Simulation summary

## the transition state for diffusion of Cl into the Al-terminated θ-CuAl2(001) surface, 1.4 Cl atoms/nm², between its most stable site up to 2.15 Å deep and that 2.15 to 5 Å deep
rev-vdW-DF2 results
z(Cl) − z(top atoms of clean surface): -2.48 Å
shortest Cl–Al distance: 2.27 Å
net charge on chlorine (Bader partitioning): -1.12 e

## transition state for diffusion of Cl into the Al-terminated γ-TiAl(110) surface, indices of the four-atom cell, 1.5 Cl atoms/nm², between its most stable site up to 2.15 Å deep and that 2.15 to 5 Å deep
rev-vdW-DF2 results
remark: the saddle leads to a state with a displaced host atom
z(Cl) − z(top atoms of clean surface): -4.56 Å
shortest Cl–Al distance: 2.14 Å
shortest Cl–Ti distance: 2.18 Å
net charge on chlorine (Bader partitioning): -1.36 e